Simulation summary

* La₂CoSn₄ [Amm2]: r²SCAN bulk modulus B 59 GPa